r²SCAN+rVV10 predicts that Sn(NMe2)4 adsorbed on fluorinated anatase TiO2(101), with 5.2 terminal F and 5.2 bridging F per nm² (adsorbed without dissociation, 0.86/nm²) (remark: the gap nearly closes, so it's sensitive to the cell and method; at best metastable, as a reacted form is lower in r2SCAN+rVV10) has a min. nonbonded d(Sn···F), Sn in adsorbate, F in surface of 2.98 Å, a largest Δr(Sn–N) upon adsorption of 0.082 Å and a largest Δr(C–N) upon adsorption of -0.014 Å.